Simulation summary

Calculations on the gas-phase unimolecular decomposition of the ReO2F3 cation to ReOF3 + O⁺ with ωB97M-V//ωB97X-D3(BJ) (remark: not checked against measurements) yield a ΔE_diss(0 K) of 6.38 eV.
With ωB97M-V//ωB97X-D3(BJ), we obtain for the gas-phase dissociation CoMe(CO)⁻ → CoMe⁻ + CO (remark: not checked against measurements; the double hybrid and the other functionals disagree; spin-contaminated; a ground state's spin is unsure) a ΔE_diss(0 K) of 1.73 eV.
With ωB97M-V//ωB97X-D3(BJ), we obtain for the gas-phase dissociation Ru(C4H6)(CO)2⁺ → Ru(C4H6)(CO) + CO⁺ (ligand: butadiene) (remark: not checked against measurements) a ΔE_diss(0 K) of 8.97 eV.
With ωB97M-V//ωB97X-D3(BJ), we obtain for the gas-phase dissociation RhH3⁺ (rearranged) → RhH2 + H⁺ (remark: not checked against measurements) a ΔE_diss(0 K) of 7.87 eV.
With ωB97M-V//ωB97X-D3(BJ), we obtain for the gas-phase dissociation PhOMe⁺ → OPh + CH3⁺ (parent molecule: anisole) (remark: not checked against measurements) a ΔE_diss(0 K) of 4.40 eV.
With ωB97M-V//ωB97X-D3(BJ), we obtain for [Ta(OH)]⁻ → OH + Ta⁻ (gas phase) (remark: not checked against measurements; an atom's spin-orbit lowering may be too small) a ΔE_diss(0 K) of 5.34 eV.
With ωB97M-V//ωB97X-D3(BJ), we obtain for the gas-phase dissociation Sn(O2CH)2⁻ (rearranged) → Sn(O2CH)⁻ (rearranged) + O2CH (remark: not checked against measurements) a ΔE_diss(0 K) of 4.34 eV.
Calculations on formation of the Mo(C2H4)(CO)⁻ product ion from gas-phase Mo(C2H4)(CO)2⁻ by CO loss with ωB97M-V//ωB97X-D3(BJ) (remark: not checked against measurements; a ground state's spin is unsure) yield a ΔE_diss(0 K) of 2.20 eV.
With ωB97M-V//ωB97X-D3(BJ), we obtain for the breakup of the free negative ion AsFCl⁻ into AsF⁻ and Cl fragments (remark: not checked against measurements) a ΔE_diss(0 K) of 3.77 eV.
With ωB97M-V//ωB97X-D3(BJ), we obtain for the gas-phase dissociation InF3(OMe2)⁻ (in loosely held pieces) → InF3⁻ + Me2O (remark: not checked against measurements) a ΔE_diss(0 K) of 0.30 eV.
Calculations on the gas-phase unimolecular decomposition of the TiF3 cation to TiF2 + F⁺ with ωB97M-V//ωB97X-D3(BJ) (remark: not checked against measurements) yield a ΔE_diss(0 K) of 14.25 eV.
Calculations on the gas-phase dissociation SiH(OMe)⁻ → SiH + OCH3⁻ with ωB97M-V//ωB97X-D3(BJ) (remark: not checked against measurements) yield a ΔE_diss(0 K) of 3.47 eV.
With ωB97M-V//ωB97X-D3(BJ), we obtain for the gas-phase dissociation Me2SO2⁺ → CH3SO2CH2⁺ (rearranged) + H (parent molecule: dimethyl sulfone) (remark: not checked against measurements) a ΔE_diss(0 K) of 1.44 eV.
With ωB97M-V//ωB97X-D3(BJ), we obtain for the reaction IrOCl4⁺(g, rearranged) → IrCl4(g) + O⁺(g) (remark: not checked against measurements) a ΔE_diss(0 K) of 6.62 eV.
Calculations on the gas-phase dissociation SbH2Br⁻ → SbHBr + H⁻ with ωB97M-V//ωB97X-D3(BJ) (remark: not checked against measurements) yield a ΔE_diss(0 K) of 3.04 eV.
With ωB97M-V//ωB97X-D3(BJ), we obtain for the gas-phase reaction GeCl3(O2CH)⁻ → GeCl2(O2CH) + Cl⁻ (remark: not checked against measurements) a ΔE_diss(0 K) of 2.14 eV.